First-principles data

Formula  Space group  Method  Calculated band gap [eV]
BiInSe2  C2/m, monoclinic  HSE06 hybrid DFT  0.0